Simulation summary

Compound, Symmetry, Method, Formation energy [eV per atom]
perovskite BaZrS3, No. 62, PBE0, -2.1
Ba5In4Te4S7, No. 44, rev-vdW-DF2, -1.4